In the lab, NbP (tetragonal, I41md) shows a density of 6.5 g/cm³ (298 K). Within DFT-LDA, NbP (space group Fm-3m) is found to have a density of 6.585 g/cm³, a mean distance to the nearest neighbour of 2.500 Å, a lattice constant a of 4.999 Å and a mean distance from the P site to its 6 nearest neighbours of 2.500 Å.